{"formula": "HfSe3 (hafnium selenide)", "sg": "Cmcm", "case": "+1% biaxial strain in the (010) plane", "xc": "v2-sregTM", "theoretical minimum direct energy gap [eV]": 0.729}
{"formula": "Al2Co5Ni intermetallic", "sg": "I4/mmm", "xc": "EAM (force field)", "remark": "without LO-TO splitting", "highest optical phonon frequency at Γ [1/cm]": 343}
{"formula": "In2AlP3", "sg": "Imm2", "xc": "AM05", "theoretical band gap [eV]": 1.44}
{"formula": "WMo5", "sg": "P-3m1", "xc": "rev-vdW-DF2", "D(E) averaged from about 0.2 eV below to about 0.2 eV above EF [states/eV per atom]": 0.647}